{"compound": "InBPAs", "space_group": "P-4m2, no. 115", "method": "DFT-PBE", "bulk modulus [GPa]": 83}
{"compound": "CoPtPdNi", "space_group": "Cmmm", "method": "EAM (force field)", "bulk modulus [GPa]": 208}